{"formula": "triclinic Na3InI3Cl3", "sg": "P1", "xc": "r2SCAN", "max. Γ phonon freq. (computed cell) [cm⁻¹]": 226.6}
{"formula": "trigonal Ba2CoZnO2Se2", "sg": "P3m1", "case": "on the lattice of Sr2CoZnO2Se2", "xc": "LDA", "density of states within about 0.2 eV of the Fermi energy [states/eV per atom]": 0.352, "spin polarization around the Fermi energy [%]": -74.46, "maximum site-projected spin moment [μ_B]": 2.213}
{"formula": "CaLa2Ni2", "sg": "P2/m", "xc": "HSEsol", "cell volume per atom [Å³ per atom]": 26.0}
{"formula": "tetragonal Al4NP2Sb", "sg": "P-4m2", "case": "+1.6% biaxial strain in the (110) plane, other dimensions held", "xc": "r2SCAN", "remark": "without LO-TO splitting", "highest-frequency Γ mode without LO–TO splitting [cm⁻¹]": 489}